Calculated properties

Compound; Case; Theory; Remark; Result
gas-phase reaction Ru(cyclo[CHCHCHCHN])(EtCp) + Si(OH)4 → Ru(OSi(OH)3)(EtCp) + cyclo[CHCHCHCHNH]; "second reactant: a molecular model of a silanol, in a model with no Si-H; surface modeled: silica"; ωB97M-V//ωB97X-D3(BJ); "not checked against measurements; the saddle lies below the separated products"; activation enthalpy at 298 K relative to the separated reactants on the singlet surface 86.5 kJ/mol
gaseous Sb(OiPr)3; -; PBE0-D3(BJ); -; "permanent electric dipole moment 1.36 D; E(HOMO) -7.31 eV; theoretical HOMO-LUMO separation 6.68 eV; E_ZPE 772.2 kJ/mol; standard molar entropy S°_m(298 K) 579 J/(mol K); harmonic wavenumber of the strongest infrared band 994 cm^-1"